{"compound": "gas-phase dissociative ionization e⁻ + TeMe(NEt2) → TeMe⁺ + NEt2 + 2 e⁻", "method": "r2SCAN-D4//ωB97X-D3(BJ)", "remark": "not checked against measurements", "thermodynamic threshold (T = 0 K) [eV]": 9.74}
{"compound": "monoclinic HfO₂(1̄11) hydroxylated to 2.3 bridged and 2.3 terminal OH groups/nm²", "system": "intact adsorbed GaCl3, adsorbate coverage of 0.76 per nm²", "method": "r2SCAN on r2SCAN+rVV10 geometries", "adsorbate-induced vacuum level shift relative to the adsorbate-free surface [eV]": 0.61}